PBEsol gives Y-Ta co-doped m-Hf$_{0.5}$Zr$_{0.5}$O$_2$ (P21/c), 6.25 cat% Y and 6.25 cat% Ta (stress-free, one quasi-random Hf14Zr14Y2Ta2O64 cell) (remark: not checked against measurements) a shortest axis of the pseudocubic unit cell of 5.122 angstrom, a median of the three pseudocubic lattice parameters of 5.200 angstrom and a longest pseudocubic lattice parameter of 5.289 angstrom.
r2SCAN predicts that tetragonal (P42/nmc) Hf$_{0.5}$Zr$_{0.5}$O$_2$ doped with Ge on 3.12% of the cation sites, plus uncompensated vacancies on 3.12% of the O sites (stress-free, one quasi-random Zr16Hf15GeO62 cell) (remark: not checked against measurements) has a shortest axis of the pseudocubic unit cell of 5.078 angstrom, a median of the three pseudocubic lattice parameters of 5.082 angstrom and a longest pseudocubic lattice parameter of 5.223 angstrom.
r2SCAN+rVV10 gives monoclinic (P21/c) ZrO2 with Nd on 18.8% of the cation sites and compensating vacancies on 4.69% of the O sites (stress-free, one quasi-random Zr26Nd6O61 cell) (remark: not checked against measurements) a shortest axis of the pseudocubic unit cell of 5.218 angstrom, a median of the three pseudocubic lattice parameters of 5.275 angstrom and a longest pseudocubic lattice parameter of 5.348 angstrom.
HSE06 gives monoclinic P21/c ZrO$_2$ with 18.8% cation-site Fe doping and 4.69% of O sites vacant for charge compensation (stress-free, one quasi-random Zr26Fe6O61 cell) (remark: not checked against measurements; an electronic state is unsure) a shortest axis of the pseudocubic unit cell of 5.138 angstrom, a median of the three pseudocubic lattice parameters of 5.142 angstrom and a longest pseudocubic lattice parameter of 5.303 angstrom.
r2SCAN+rVV10 gives scandium-doped Hf$_{0.5}$Zr$_{0.5}$O$_2$ in the polar Pca2_1 phase, Sc on 6.25% of cation sites with compensating V_O on 1.56% of O sites (clamped to the polar phase's (111) plane at -2% biaxial strain, in its own lowest orientation, one quasi-random Hf15Zr15Sc2O63 cell) (remark: not checked against measurements) a shortest axis of the pseudocubic unit cell of 5.011 angstrom, a median of the three pseudocubic lattice parameters of 5.042 angstrom and a longest pseudocubic lattice parameter of 5.192 angstrom.
LDA predicts that P42/nmc tetragonal HfO$_2$, Mg on 6.25% of cation sites, compensating O vacancies on 3.12% of O sites (stress-free, one quasi-random Hf30Mg2O62 cell) (remark: not checked against measurements; the tetragonal cell is distorted, and is tetragonal only on average) has a shortest axis of the pseudocubic unit cell of 5.015 angstrom, a median of the three pseudocubic lattice parameters of 5.017 angstrom and a longest pseudocubic lattice parameter of 5.076 angstrom.
r2SCAN predicts that Ga-Ta co-doped m-HfO$_2$ (P21/c), 12.5 cat% Ga and 12.5 cat% Ta (stress-free, one quasi-random Hf24Ga4Ta4O64 cell) (remark: not checked against measurements) has a shortest axis of the pseudocubic unit cell of 5.071 angstrom, a median of the three pseudocubic lattice parameters of 5.093 angstrom and a longest pseudocubic lattice parameter of 5.303 angstrom.
HSE06 gives P21/c-phase HfO$_2$ with 12.5% of cation sites Y, 6.25% of cation sites Ce and 3.12% of O sites vacant to compensate charge (stress-free, one quasi-random Hf26Y4Ce2O62 cell) (remark: not checked against measurements) a shortest axis of the pseudocubic unit cell of 5.204 angstrom, a median of the three pseudocubic lattice parameters of 5.209 angstrom and a longest pseudocubic lattice parameter of 5.367 angstrom.
HSE06 predicts that tetragonal (P42/nmc) HfO2 with V on 12.5% of the cation sites and compensating vacancies on 3.12% of the cation sites (stress-free, one quasi-random Hf27V4O64 cell) (remark: not checked against measurements; the tetragonal cell is distorted, and is tetragonal only on average) has a shortest axis of the pseudocubic unit cell of 5.041 angstrom, a median of the three pseudocubic lattice parameters of 5.051 angstrom and a longest pseudocubic lattice parameter of 5.258 angstrom.
r2SCAN+rVV10 gives La-Ta co-doped m-HfO$_2$ (P21/c), 3.12 cat% La and 3.12 cat% Ta (stress-free, one quasi-random Hf30LaTaO64 cell) (remark: not checked against measurements) a shortest axis of the pseudocubic unit cell of 5.106 angstrom, a median of the three pseudocubic lattice parameters of 5.201 angstrom and a longest pseudocubic lattice parameter of 5.262 angstrom.
LDA predicts that tin-doped Hf$_{0.5}$Zr$_{0.5}$O$_2$, orthorhombic, space group Pbcn (No. 60), 37.5% cation-site doping (stress-free, one quasi-random Sn12Hf10Zr10O64 cell) (remark: not checked against measurements) has a shortest axis of the pseudocubic unit cell of 4.885 angstrom, a median of the three pseudocubic lattice parameters of 5.146 angstrom and a longest pseudocubic lattice parameter of 5.613 angstrom.
r2SCAN gives P42/nmc tetragonal Hf$_{0.5}$Zr$_{0.5}$O$_2$, Ca on 9.38% of cation sites, compensating O vacancies on 4.69% of O sites (stress-free, one quasi-random Zr15Hf14Ca3O61 cell) (remark: not checked against measurements; the tetragonal cell is distorted, and is tetragonal only on average; nearer to cubic than to tetragonal) a shortest axis of the pseudocubic unit cell of 5.124 angstrom, a median of the three pseudocubic lattice parameters of 5.133 angstrom and a longest pseudocubic lattice parameter of 5.139 angstrom.